Q: What does r²SCAN give for zinc-blende AlP [No. 216] (under biaxial strain of +1.6% in the (001) plane, other dimensions fixed)?
A: The hole effective mass m$_h$* harmonically averaged over directions is 0.418 m_0, the strain-induced change in total energy is 6.522 meV/atom and the mean biaxial stress (tension positive) is 3.095 GPa.

Task: estimate the rev-vdW-DF2 result for Mo1 O12 W3 [No. 107] (+1.6% strain along the [001] axis, no transverse cell relaxation) (remark: doubtful).
Answer: hole effective mass m$_h$* harmonically averaged over directions 1.596 m_0

Q: What does PBE+D3(BJ) give for Mo3 S8 W1 [No. 44] ([001] axis strained uniaxially by +1.5%)?
A: The hole effective mass m$_h$* harmonically averaged over directions is 0.671 m_0, the strain-induced change in total energy is 2.506 meV/atom and the stress along the uniaxial loading direction (positive for tension) is 3.210 GPa.

Task: estimate the GGA-PBEsol result for Cr1 Na1 O2 [No. 12] ([001] axis strained uniaxially by -1.5%).
Answer: hole effective mass m$_h$* harmonically averaged over directions 2.293 m_0, maximum spin magnetic moment on a single atom 2.684 Bohr magnetons, strain-induced change in total energy 1.485 meV/atom and stress along the uniaxial loading direction (positive for tension) -2.942 GPa

Task: estimate the GGA-PBE result for Cd2Zn6S6TeSe [Pm] (+3% biaxial strain in the (100) plane).
Answer: hole effective mass m$_h$* harmonically averaged over directions 0.324 m_0

Q: What does GGA-PBEsol give for InScO3 [R3c]?
A: The hole effective mass m$_h$* harmonically averaged over directions is 1.798 m_0.

Task: estimate the mBJ result for Bi1 Li2 O6 V1 [No. 146] (remark: doubtful).
Answer: hole effective mass m$_h$* harmonically averaged over directions 1.942 m_0

Q: What does r²SCAN give for ideal beta-cristobalite GeO2 [Fd-3m] (remark: doubtful)?
A: The hole effective mass m$_h$* harmonically averaged over directions is 1.954 m_0.

Task: estimate the SCAN result for ScInN2 [P4/mmm] (remark: doubtful).
Answer: hole effective mass m$_h$* harmonically averaged over directions 0.530 m_0

Task: estimate the GGA-PBE result for Al4 As1 P2 Sb1 [No. 8] (at the lattice parameters of Ga$_4$P$_2$AsSb).
Answer: hole effective mass m$_h$* harmonically averaged over directions 0.254 m_0

Task: estimate the AM05 result for Al1 Cu2 In1 O4 [No. 164] (remark: doubtful).
Answer: hole effective mass m$_h$* harmonically averaged over directions 3.149 m_0

Q: What does rev-vdW-DF2 give for Mo4 S1 Se1 Te6 [No. 6] (+1.5% strain along the [010] axis, no transverse cell relaxation)?
A: The hole effective mass m$_h$* harmonically averaged over directions is 1.789 m_0, the strain-induced change in total energy is 2.095 meV/atom and the stress along the uniaxial loading direction (positive for tension) is 1.965 GPa.

Q: What does r²SCAN give for AsI3 [R-3]?
A: The hole effective mass m$_h$* harmonically averaged over directions is 1.317 m_0.

Task: estimate the LDA result for O4 P1 Sc1 [No. 82] (remark: doubtful).
Answer: hole effective mass m$_h$* harmonically averaged over directions 1.941 m_0

Task: estimate the GLLB-SC result for Ge3 N8 Si3 [No. 146] (remark: doubtful).
Answer: hole effective mass m$_h$* harmonically averaged over directions 1.448 m_0

Task: estimate the vdW-DF-cx result for tetragonal BaTiO$_3$ [No. 99] (+1% strain along the [001] axis, no transverse cell relaxation) (remark: doubtful).
Answer: hole effective mass m$_h$* harmonically averaged over directions 1.166 m_0

Task: estimate the rev-vdW-DF2 result for Bi1 F1 Li1 N1 [No. 156].
Answer: hole effective mass m$_h$* harmonically averaged over directions 1.861 m_0

Task: estimate the SCAN result for O9 Te1 W2 [No. 65] (remark: doubtful).
Answer: hole effective mass m$_h$* harmonically averaged over directions 1.767 m_0

Task: estimate the TPSS result for SnGe2O6 [C2] (-1.2% biaxial strain in the (001) plane) (remark: doubtful).
Answer: hole effective mass m$_h$* harmonically averaged over directions 6.160 m_0

Q: What does r²SCAN give for LiCuCl2 [R-3m] (at 12 GPa)?
A: The hole effective mass m$_h$* harmonically averaged over directions is 1.369 m_0.

Q: What does LDA give for Mo2 Se5 Te3 W2 [No. 156] (+2.4% shear deformation between [11$\bar{2}$0] and [1$\bar{1}$00]) (remark: doubtful: the gap is so narrow that the bands may be inverted)?
A: The hole effective mass m$_h$* harmonically averaged over directions is 1.191 m_0.

Q: What does GGA-PBEsol give for Al2 Cl8 K1 Rb1 [No. 65]?
A: The hole effective mass m$_h$* harmonically averaged over directions is 3.113 m_0.

Q: What does RPBE give for Ge2 Sc2 Te5 [No. 164]?
A: The hole effective mass m$_h$* harmonically averaged over directions is 0.734 m_0.

Q: What does r2SCAN+rVV10 give for Pb8 S2 Se3 Te3 [No. 25] (remark: doubtful)?
A: The hole effective mass m$_h$* harmonically averaged over directions is 0.408 m_0.

Task: estimate the GLLB-SC result for Ga2Al3Sb5 [Cm] (-1.5% biaxial strain in the (001) plane).
Answer: hole effective mass m$_h$* harmonically averaged over directions 0.146 m_0

Task: estimate the GGA-PBE result for matlockite (PbFCl) [P4/nmm] (at 2 GPa) (remark: doubtful).
Answer: hole effective mass m$_h$* harmonically averaged over directions 0.900 m_0

Q: What does GLLB-SC give for Mg1 Te2 Zn1 [No. 156] (under biaxial strain of +2.4% in the (0001) plane, other dimensions fixed)?
A: The hole effective mass m$_h$* harmonically averaged over directions is 0.376 m_0.

Task: estimate the GGA-PBE result for a 2D slab of Bi1 Sb1 Se3.
Answer: hole effective mass m$_h$* harmonically averaged over directions 0.995 m_0

Task: estimate the GGA-PBE result for Hf3 O8 Sn1 [No. 42].
Answer: hole effective mass m$_h$* harmonically averaged over directions 1.485 m_0

Task: estimate the WC result for Bi1 Ga1 O3 [No. 161] (-2.25% (0001) biaxial strain).
Answer: hole effective mass m$_h$* harmonically averaged over directions 1.570 m_0

Task: estimate the r2SCAN+rVV10 result for Al3 B5 N8 [No. 38] (at 2 GPa) (remark: doubtful).
Answer: hole effective mass m$_h$* harmonically averaged over directions 1.086 m_0

Task: estimate the r²SCAN result for GeZnO2 [P4mm] (remark: doubtful).
Answer: hole effective mass m$_h$* harmonically averaged over directions 0.950 m_0